We ran PBE on O3-NaScO2 (R-3m) (+4.5% biaxial strain in the (0001) plane, other dimensions held) and found that its energy relative to the unstrained cell is 44.05 meV/atom and its mean in-plane stress, positive in tension is 12.18 GPa.